Calculations on w-AlN with 6.25% Zr and 2.08% compensating vacancies on the cation sublattice ((0001) film, -2% epitaxial strain, one Al<sub>44</sub>Zr<sub>3</sub>N<sub>48</sub> SQS supercell) with DFT-LDA (remark: not checked against measurements) yield a lattice parameter a of 3.071 Å and a c lattice parameter of 4.993 Å. With HSE06 ΔSCF on r²SCAN+rVV10 geometries, we obtain for a C atom (in C4H12NSi; bonded to 3 H and C; one of 2 alike) of the adsorbed product of the step N-H* + SiH2(NEt2)2 → N-SiH2(NEt2)* + HNEt2 on NH<sub>2</sub>/NH-terminated β-Si<sub>3</sub>N<sub>4</sub>(0001) with 6.0 NH<sub>2</sub> nm⁻² and 6.0 NH nm⁻² (θ = 0.67 nm⁻²) (remark: not checked against measurements; the product may have lower forms) a core-level C 1s binding-energy shift (relative to C bonded to 3 H and C in gaseous SiH2(NEt2)2) of -0.88 eV. With rev-vdW-DF2, we obtain for Ni(NO) adsorbed on the Al/Ni-terminated NiAl(110) surface a total net Bader charge summed over the adsorbate atoms of -0.29 e, a work function change upon adsorption at one adsorbate per 0.94 nm² of -0.04 eV and a top harmonic vibrational frequency of the adsorbed species of 1813 cm-1. Calculations on tetragonal (P42/nmc) HfO2 with Ba on 3.12% of the cation sites and Nb on 6.25% of the cation sites (stress-free, one quasi-random Hf29Nb2BaO64 cell) with r²SCAN+rVV10 (remark: the tetragonal cell is distorted, and is tetragonal only on average) yield a mean Nb charge state from Bader partitioning, positive for electron loss of 2.87 e, a mean Hf charge state from Bader partitioning, positive for electron loss of 2.74 e, a mean Ba charge state from Bader partitioning, positive for electron loss of 1.53 e and a mean O charge state from Bader partitioning, positive for electron loss of -1.35 e. With PBE0-D3(BJ)//ωB97X-D3(BJ), we obtain for the gas-phase dissociation Hnacnac → nacnac + H (parent molecule: N,N'-dimethyl-2,4-pentanediimine (enamine), nacnac: the neutral radical of the N,N'-dimethyl-2,4-pentanediiminato ligand) (remark: not checked against measurements) a bond dissociation energy D_0 of 3.81 eV. Calculations on Mo(OH)Cl<sub>4</sub>* → MoOCl<sub>4</sub>* + H* on Mo(110) with RPBE//rev-vdW-DF2 (remark: this method puts whole depositions too far uphill) yield a surface reaction energy ΔE, each adsorbate in its own cell of -0.91 eV. With LAK on r²SCAN geometries, we obtain for an O atom (bonded to 2 In and 2 Zn; 2.71 Å from the defect) at interstitial H (charge -1; as H on metal; nearest metals Zn at 1.7 Å, Zn at 1.8 Å, In at 2.6 Å, In at 2.9 Å and Ga at 3.0 Å) in amorphous In-Ga-Zn-O (In:Ga:Zn = 5:1:6) (remark: such values missed their lab check; a learned potential made the glass; usually not the lowest form at this charge) a ¹⁷O quadrupole coupling constant (C_Q) of 2.15 MHz. With r²SCAN+rVV10, we obtain for rutile TiO2 with 1 Zr for Ti in 8 formula units (stress-free, space group C2/m) (remark: not checked against measurements) a calculated band-gap energy of 2.34 eV. With r²SCAN+rVV10, we obtain for the reaction Si-CH3 + H2 → Si-H + CH4 of one molecule with one Si-CH3 bond in organosilicate glass (SiCOH) with one methyl group to each Si (modelled as Si22C22O33H66) (at one 1.85 Å bond picked for a low product, with the attacked Si bonded to 3 O and 1 C, and the leaving C to 3 H and 1 Si at angles of 110°, 110° and 113° to the bond) (remark: not checked against measurements; the glass is a bond-switching model) a pre-reactive complex energy relative to the separated reactants (free molecule and empty glass) of 0.03 eV. Calculations on the reaction PH3 → PH2* + H* (with the H going to the surface's O, opening one of the surface's Si-O bonds) on dried amorphous SiO2, with strained, exposed Si and 1.4 free OH per nm² (1.45 nm² cell) with ωB97M-V//r²SCAN+rVV10 (remark: not checked against measurements; one patch of a glass that a learned potential made; the slab has a lower form) yield an adsorbed-product state energy with respect to the isolated reactants of -1.14 eV. Calculations on the gas-phase reaction AlMe2(NEtMe) → AlMe2(NHMe) + C2H4 with r²SCAN-D4//ωB97M-V (remark: not checked against measurements) yield a one-step enthalpy of the transition state relative to the reactants at 298 K of 285.1 kJ mol⁻¹. With ωB97M-V/SMD//B3LYP-D4, we obtain for H<sub>3</sub>PO<sub>4</sub>-assisted hydrolysis of the Si–N bond in the SiCN cluster model Si(NH<sub>2</sub>)<sub>3</sub>-NHSi(CH<sub>3</sub>)<sub>3</sub> in aqueous solution (explicit solvation by 3 further H2O, 1 mol dm⁻³ etchant, by an associative mechanism) (remark: this method missed its lab check; in ωB97M-V/SMD it lies below a neighboring minimum, so is no barrier from that side) a Gibbs energy ΔG of transition state 3 (hydrogen transfer step) with respect to infinitely separated reactants at 25 °C of -57.2 kJ mol⁻¹. With ωB97X-D3(BJ), we obtain for gaseous MeCp⁻ (singlet, anion of: methylcyclopentadienyl radical) a ZPVE of 2.915 eV. With HSE06-D3(BJ)//r²SCAN+rVV10, we obtain for the reaction [C2H5O]* + MoF6 → F* + [C2H5O]MoF5 at a full inhibitor layer of ethanol (bound by EtOH + OH* → C2H5O* + H2O; 5.4 per nm²), less one molecule per cell, on amorphous Al<sub>2</sub>O<sub>3</sub> surface bearing 7.2 OH groups per nm² (supercell area of 1.11 nm²) (remark: not checked against measurements; from a constrained structure, not a true saddle; one patch of a glass that a learned potential made; the slab has a lower form) an apparent activation energy relative to the separated reactants of -0.27 eV and an energy barrier with respect to the adsorbed state of 0.33 eV. Calculations on regular homopolar Si-Si bond near the Si<sub>4</sub>O<sub>5</sub>N<sub>2</sub>/Si(001) interface (0.1 Å into the amorphous Si4O5N2 from interface 2, total charge 0, reaction: Si-Si + HF → Si-F + H-Si) with HSE06 + transition-state theory with a kT/h prefactor (remark: one path at one site in one model; the reactants have a lower arrangement; not checked against measurements) yield a log10 of the ZPE-corrected forward rate constant in s⁻¹ at 125 °C of -5.0 and a log10 of the ZPE-corrected forward rate constant in s⁻¹ at 400 °C of 2.6. Calculations on MoOCl<sub>2</sub> adsorbed on the Si-terminated (10-11) surface of hexagonal MoSi<sub>2</sub> with rev-vdW-DF2 (remark: this method missed its lab check on binding energies) yield a harmonic Gibbs free energy of adsorption at 10 Pa and 200 °C of -2.82 eV, a harmonic Gibbs free energy of adsorption at 10 Pa and 300 °C of -2.51 eV and a harmonic Gibbs free energy of adsorption at 10 Pa and 400 °C of -2.21 eV.